First-principles data

compound; system; method; remark; E_upright/heaped − E_flat [eV]
Mg_2 on clean β-Si₃N₄(0001); unreacted on the surface; r²SCAN+rVV10; "this method missed its lab check; the surface is metastable, as it has a lower form"; 3.46
a 6-atom Zn cluster on monolayer MoTe2; unreacted with the surface; HSE06+D3(BJ)//r²SCAN+rVV10; "the same calculation in r2SCAN+rVV10 missed its lab check; a larger cell may hold a lower, longer shape"; 0.13
adsorbed rhenium cluster of 5 atoms on single-layer WS₂; unreacted on the surface; r²SCAN+rVV10; this method missed its lab check; -2.24
cluster of 2 rhodium atoms on hydroxylated monoclinic HfO₂(-111) with terminal and bridging OH densities of 2.3 and 2.3 per nm²; unreacted on the surface; PBEsol; "the same calculation in r2SCAN+rVV10 missed its lab check; rests on an intact structure that is metastable against reacting with the surface"; 1.34